Computed values

transition-state theory on rev-vdW-DF2//r2SCAN+rVV10 (no better than guessing on published processes) gives the initial uptake of dicarbonyl(methylcyclopentadienyl)(nitrosyl)molybdenum with no inhibitor on clean molybdenum (110) versus OH-terminated amorphous SiO2 (4.1 OH/nm²) (partial pressure of the precursor: 10 Pa) (remark: this method missed its lab check on sticking probabilities; first steps on ideal surfaces, not a film's selectivity; one patch of a glass that a learned potential made; the slab has a lower form; this approach missed its lab check on selectivity; uptake on Mo(110) may be too high) a log10 of the uptake rate ratio of Mo(110) to SiO2 at 150 °C of 15.3, a log10 of the uptake rate ratio of Mo(110) to SiO2 at 250 °C of 13.4 and a log10 of the uptake rate ratio of Mo(110) to SiO2 at 350 °C of 12.0.